Calculated properties

Compound  Symmetry  Case  Functional  Remark  Result
H_i defect in amorphous In-Hf oxide, cation ratio In:Hf = 5:1  -  N = 155 atoms, sample 4  r2SCAN + transition-state theory  a learned potential made the glass; the activation energy is too high, to judge by measurements on In-Ga-Zn oxides  log10 of the defect diffusion coefficient in cm²/s for charge state +1 at 100 °C -17.3; log10 of the defect diffusion coefficient in cm²/s for charge state +1 at 200 °C -14.0; log10 of the defect diffusion coefficient in cm²/s for charge state +1 at 300 °C -11.8; log10 of the defect diffusion coefficient in cm²/s for charge state +1 at 400 °C -10.2
Mo3Si  #223  Cr3Si-type, (001)[010] shear, other stress components relaxed  DFT-PBEsol  not checked against measurements; in r2SCAN an instability sets in before the peak  shear strain (engineering) at peak stress 35 %
dissociation of adsorbed MoOCl3 into adsorbed MoOCl2 and Cl on H-precovered Mo(110) (10.7 H atoms per nm²)  -  slab cell with a surface area of 1.12 nm²  harmonic transition-state theory on r2SCAN+rVV10//rev-vdW-DF2  the same calculation in rev-vdW-DF2 missed its lab check on clean surfaces' barriers; it may split as it lands; the barrier may be too low, as DFT didn't follow the whole path; may be too fast, as any rise to the separated fragments isn't counted  lg(k_fwd/s⁻¹) at 200 °C 9.4; lg(k_fwd/s⁻¹) at 300 °C 10.1; lg(k_fwd/s⁻¹) at 400 °C 10.5
gaseous MoCl5(py)⁻  -  triplet, anion of: pentachloro(pyridine)molybdenum  ωB97X-D3(BJ)  -  θ_max(Cl–Mo–N) 180 °
amorphous Al2O3 film on amorphous InGaZn4O7  -  O atom (bonded to 1 Ga at 1.84 Å, 2 Zn at 1.95 to 2.05 Å and 1 In at 2.21 Å; 3.0 Å from the defect's centre; 4.1 Å into the amorphous InGaZn4O7 from the interface) at C on O's site with added H (charge 0; spin moment 1 μB; 1.4 Å into the amorphous InGaZn4O7 from the interface) in a stack  r2SCAN ΔSCF on HSE06 geometries  atoms' shifts narrowly missed their lab check; one small model of the interface; the mean of any spin-split line; includes a wider rearrangement of the stack; atoms move off their sites  O 1s BE shift vs. the same atom without the defect 0.62 eV
Si3N4 on Si(111)  -  N atom (bonded to 1 H at 1.04 Å and 3 Si at 1.79 to 1.90 Å; 5.2 Å from the defect's centre; 1.6 Å into the amorphous Si3N4 from the interface) at an N vacancy (charge +1; 1.2 Å into the amorphous Si3N4 from the interface) in a stack  DFT-HSE06  one small model of the interface; atoms move off their sites  N IAO charge (ground state) -0.93 e
amorphous InGaZnO4 with 6.9 OH per nm²  -  band of the Si-H stretch of SiH3 bonded to O (the highest in wavenumber of 3 such; one mode per cell) at the reacting site after the step O-H* + SiH3(NiPr2) → O-SiH3* + HNiPr2, 1.2 nm² cell  rev-vdW-DF2  one small patch, and a learned potential made the glass; the product may have lower forms  d_avg of the bonds involved in the stretching mode 1.491 Å
interfacial Ga in the Mo(110)/Si3N4(0001) coincidence interface (beta polymorph of Si3N4)  -  one solute per 1.05 nm² of interface, lattice-matched at 15:2 surface cells with a 19.5° twist, mismatch strain of 3.6% and 1.5% taken up by Si3N4  DFT-r2SCAN  this method missed its lab check; an idealized interface, with no sites tried inside the Si3N4; the fracture surfaces are metastable; may not be fully relaxed; the parted face has a broken bond, near which the guest sits; includes a transfer of charge that parted faces wouldn't have  free-surface minus interface segregation energy per solute atom (Rice-Wang, negative = embrittling), with the solute on the Si3N4 fracture surface -1.40 eV; shift in the work of separation per unit interface area due to segregation, for cleavage leaving the solute on Si3N4 -0.21 J m⁻²
α-As2Te3  C2/m  vanadium (V, which isn't a vacancy) on As's site, on the 4i site with 6 Te neighbours at a mean 2.87 Å  r2SCAN+rVV10 with HSE06 band edges  spin-orbit coupling matters here, and is left out; less sure for a partly filled d or f shell; this method missed its lab check  E(0/1-) - E_VBM 0.47 eV; E_CBM - E(0/1-) 0.29 eV
gaseous PHEt  -  name: ethylhydridophosphorus  binary-encounter-Bethe (BEB) theory on G0W0 levels//ωB97X-D3(BJ)  not checked against measurements  Maxwellian electron-impact ionization rate coefficient at T_e = 2 eV 3.6e-16 m³/s; Maxwellian electron-impact ionization rate coefficient at T_e = 3 eV 2.7e-15 m³/s; Maxwellian electron-impact ionization rate coefficient at T_e = 5 eV 1.6e-14 m³/s; Maxwellian electron-impact ionization rate coefficient at T_e = 10 eV 7.9e-14 m³/s
diffusion of the interstitial N along the Σ7 (321)[-111] symmetric tilt grain boundary in CsCl-type NiAl  -  -  DFT-PBEsol  not checked against measurements  migration barrier along [-111] 0.69 eV; migration barrier along [1-45] 1.59 eV; migration barrier along the easiest direction, referenced to bulk 0.18 eV; migration barrier in the easiest direction minus the bulk's, plus the segregation energy -0.90 eV
4H-SiC  P63mc  Ca on Si's site, 4H polytype, charge -2, on the Si site with 4 C at 1.88 to 1.89 Å  DFT-r2SCAN  -  mean QTAIM charge q(C) of 3 atoms 2.2 Å from the centre of the defect -2.70 e; Bader partial charge q on one carbon atom lying 2.3 Å from the defect center -2.70 e; Bader partial charge q on one carbon atom lying 3.0 Å from the defect center -2.72 e; mean QTAIM charge q(Si) of 9 atoms 3.1 Å from the centre of the defect 2.75 e; Bader partial charge q on one silicon atom lying 3.2 Å from the defect center 2.73 e
GaP  -  Cl interstitial defect, in the most stable geometry along its diffusion pathway  DFT-PBEsol  a rival form or path lies close; not checked against measurements  relaxation volume for q = -1, E_F at the VBM 24.6 Å³; relaxation volume (charge state -1, electron reservoir at the CBM) 28.0 Å³
rutile O2Sn  #136  Cd dopant on a Sn site, charge 0, spin 1, about D2h symmetry, nucleus: Sn with 6 O at 2.05 to 2.07 Å, 2.05 Å from the atom with the most spin, mean of 8 alike  DFT-HSE06  the isotropic part lacks core polarization  tin-119 hyperfine tensor eigenvalue with the smallest absolute value 82.0 MHz; principal ¹¹⁹Sn hyperfine coupling constant of intermediate magnitude 85.7 MHz; principal ¹¹⁹Sn hyperfine coupling constant of largest magnitude 86.5 MHz
RuAl  Pm-3m  randomly placed P atoms on Al sites, 6.1 per 100 lattice sites, or 12% of the Al sites  DFT-PBEsol  -  RMS atomic displacement from lattice sites 0.08 Å; largest principal lattice strain in any cell vs. the perfect crystal at the same volume (±2 points) 0.2 %
monoclinic HfO2(-111) fluorinated to 18.3 F atoms/nm²  -  surface O atom (bonded to 3 Hf; 4.7 Å below the adsorbate-free surface's top heavy atom; one of 2 alike) beside intact adsorbed MgCp2, adsorption density 0.76 nm⁻²  r2SCAN on r2SCAN+rVV10 geometries  the surface is metastable, as it has a lower form; partly dissociated, with a bond stretched by over 18%; a bond of the surface opens  ground-state QTAIM charge of O -1.27 e; QTAIM charge of O in the presence of the core hole, including the hole's charge -0.77 e; peak-to-peak variation of the initial-state oxygen 1s shift among like atoms 0.06 eV
uncovered (110) face of tungsten  -  C atom (in C8H21N2Si; bonded to 2 H, N and C; C-N 1.46 Å, C-C 1.52 Å; one of 2 alike) of reacted SiH2(NEt2)2 (split into C8H21N2Si (on W) and H (on W)), adsorption density 0.67 nm⁻²  RPBE ΔSCF on r2SCAN+rVV10 geometries  its lab check passed, but had no case like this; other products may be lower; the hole is probably overscreened in this small cell; a charge-transfer final state, so the main line may lie higher  E_B(C 1s) (E_F = 0, calibrated to one experimental line) 286.01 eV
transition state of the gas-phase protolysis MgCp2 + N2H4 → Mg(NH2NH)Cp + CpH  -  on the singlet surface  ωB97X-D3(BJ)  -  magnitude of ν_imag 572 1/cm; net charge of the first reactant fragment from Hirshfeld population analysis 0.10 e
C  Fd-3m  As on C's site next to interstitial C, in its lowest form at each charge  DD-r2SCAN  the spin is unsure  relaxation volume for q = +1, E_F at the VBM 21.2 Å³; relaxation volume (charge state +1, electron reservoir at the CBM) 22.0 Å³; biaxial strain coefficient of the defect formation energy ((001) plane, tensile positive), lowest value over all orientations, charge state +1, Fermi energy at the valence-band edge -1300 meV/%; largest (most positive) strain derivative of the formation energy among defect orientations, (001) biaxial tension, charge state +1, Fermi level at the valence band maximum -721 meV/%; dE_f/dε for uniaxial stress ∥ [110] (ε > 0 in tension, q = +1, E_F = E_VBM, min. over orientations) -689 meV/%; maximum strain derivative of the defect formation energy over orientations, uniaxial tension along [110], charge state +1, Fermi level at the VBM -334 meV/%
(2×2)-O/Ru(0001) (0.25 ML, hcp hollow)  -  surface O atom (bonded to Ru, and to Ti of the adsorbate; 0.8 Å above the adsorbate-free surface's top heavy atom) beside reacted TiBr4 (split into Br3Ti (on O and Ru) and Br (on Ru)), adsorption density 0.99 nm⁻²  r2SCAN ΔSCF on r2SCAN+rVV10 geometries  its lab check passed, but had no case like this; other products may be lower  E_B(O 1s) (E_F = 0, calibrated to one experimental line) 529.70 eV
wurtzite GaN  P63mc  Sn on Ga's site next to interstitial H, charge +1, spin 1/2, about Cs symmetry, nucleus: Ga with 4 N at 1.93 to 1.95 Å, 3.27 Å from the atom with the most spin, mean of 2 alike  DFT-HSE06  this charge is never the stable one; the isotropic part lacks core polarization  gallium-69 contact hyperfine constant 31.9 MHz; anisotropic part (A∥ − a_iso)/2 of the ⁶⁹Ga hyperfine interaction 3.07 MHz
hexagonal La2O3  #164  Bi dopant on a La site, charge state 0  DFT-r2SCAN  such values missed their lab check, which had only other elements  initial-state E_B(defective) − E_B(pristine) for La 3d, averaged over 3 atoms 3.8 Å from the defect center 0.04 eV; lanthanum 3d initial-state core-level shift (CLS) in binding energy with respect to the pristine crystal, for the one atom with the lower value among 2 inequivalent types 3.9 Å from the center of the defect 0.02 eV; average initial-state La 3d core-level shift (CLS, binding-energy scale) from pristine bulk for 3 atoms in the shell 3.9 Å from the defect center, higher in value of the shell's 2 environments 0.10 eV
amorphous In-Ga-Zn oxide (In:Ga:Zn = 2:1:3)  -  In atom (bonded to 5 O; 2.79 Å from the defect) at interstitial H (charge +1; as a hydroxyl; nearest metals Zn at 2.4 Å, Zn at 2.5 Å, In at 2.5 Å, Ga at 2.7 Å and In at 2.7 Å)  LAK on r2SCAN geometries  such values missed their lab check, which had only other elements; a learned potential made the glass; includes a lasting rearrangement of the glass  C_Q (e²qQ/h) of ¹¹⁵In -216 MHz
reaction Mo((CH3)3CN)2(N(CH3)2)2* → Mo((CH3)3CN)2(N(CH3)2)* + N(CH3)2* on Si-terminated tetragonal MoSi2(112) precovered with 1.8 (CH3)3CN per nm²  -  slab cell with a surface area of 1.65 nm²  harmonic transition-state theory on RPBE//rev-vdW-DF2  the surface itself rearranges; the barrier may be far too high, as the path may not begin at the reactant's lowest pose; the layer rearranges into a higher form than its reference, and a lower one may exist; may be too fast, as any rise to the separated fragments isn't counted; the reactant is unbound in this method, so this means little  lg(k_fwd/s⁻¹) at 200 °C 2.7; lg(k_fwd/s⁻¹) at 300 °C 4.5; lg(k_fwd/s⁻¹) at 400 °C 5.8